Formula & Case & Theory & Remark & Mo IAO charge (ground state) [e] \\
\hline
amorphous SiO2 on monolayer MoS2 & Mo atom (bonded to 6 S at 2.38 to 2.39 Å; 3.1 Å into the monolayer MoS2 from the interface) in a stack & HSE06 on HSE06+D3(BJ) geometries & one small model of the interface & 0.41 \\
a-Al$_2$O$_3$-coated MoS$_2$ monolayer & Mo atom (bonded to 6 S at 2.39 Å; 3.1 Å into the monolayer MoS2 from the interface) in a stack & HSE06 on HSE06+D3(BJ) geometries & one small model of the interface & 0.41 \\